DFT results

Al2SiO5 in Cmcm by RPBE (remark: doubtful: it includes the strain energy of another functional's geometry) -> energy relative to the P-1 structure 89.98 meV/atom